Calculated properties

In4BrClI2 (Cm, #8) | LAK (remark: doubtful: it includes the strain energy of another functional's geometry) | mixing energy relative to In2ClI and In2BrI in the C2/m structure 1.688 meV atom⁻¹